Calculated properties

GW (G₀W₀@PBEsol) gives the (10-10) surface of MgPb2S3 (P-3m1) (13.8 Å film) a calculated smallest direct gap of 1.889 eV.
Measurements on bulk CuGaTe2 (chalcopyrite, I-42d) find a band gap of 1.24 eV. DFT-HSE06 gives a chalcopyrite copper gallium telluride(1 1 0) slab (I-42d, tetragonal) (4.2 Å thick layer) a calculated smallest direct gap of 2.188 eV.
rev-vdW-DF2 predicts that an ordered Ba$_{0.5}$Ca$_{1.5}$Ge(1 1 0) slab (Pmc2$_1$, orthorhombic) (13.0 Å thick layer) has a calculated smallest direct gap of 0.252 eV.
DFT-HSE06 gives an ordered CdS$_{0.2}$Se$_{0.8}$(1 0 0) slab (I-4, tetragonal) (4.8 Å thick layer) a calculated smallest direct gap of 2.656 eV.
DFT (LDA) gives an atomically thin sheet of ordered HfS$_{1.5}$Se$_{0.5}$ (Pm, monoclinic) (2 monolayers) a calculated smallest direct gap of 0.772 eV.
HSE06+D3 predicts that an atomically thin sheet of Zr$_2$TiSn$_2$Se$_{10}$ (C2/m, monoclinic) (2 monolayers) has a calculated smallest direct gap of 1.144 eV.
DFT-HSE06 predicts that a BaNiGe(0 1 0) slab (Pnma, orthorhombic) (4.2 Å thick layer) has a calculated smallest direct gap of 0.577 eV.
HSE12s predicts that KCuTe (P6$_3$/mmc, hexagonal) has a calculated smallest direct gap of 1.731 eV.
HSE12s+SOC gives the (11-20) surface of CaHgBr2 (R-3m) (14.5 Å film) (remark: doubtful: the result may owe much to the strain of another method's geometry) a calculated smallest direct gap of 2.253 eV.
DFT-HSE06 gives Al$_2$BP$_2$As (P3m1, trigonal) a calculated smallest direct gap of 2.067 eV and a harmonic average of the effective mass of holes over crystal directions of 0.293 m₀.
DFT-HSE06 predicts that the (10-10) surface of Rb2NaIrBr6 (P-3m1) (12.7 Å film) has a calculated smallest direct gap of 3.350 eV.
DFT-HSE06 predicts that the (100) surface of KCuO2 (Cmcm) (11.2 Å film) has a calculated smallest direct gap of 2.701 eV.
vdW-DF3-opt2 predicts that a LiCNS(0 1 0) slab (Pnma, orthorhombic) (5.4 Å thick layer) (remark: doubtful: the cells may differ in a second way, such as a distortion that only some of them made, so their differences needn't come from the stated change) has a calculated smallest direct gap of 3.836 eV.
DFT-HSE06 predicts that GeSi$_2$ (Pmna, orthorhombic) has a calculated smallest direct gap of 1.079 eV.
vdW-DF2 predicts that Sr2AuN (R-3m) has a calculated smallest direct gap of 0.633 eV.
HSE12s gives the (100) surface of RbLiCl2 (P4/nmm) (11.8 Å film) a calculated smallest direct gap of 6.246 eV.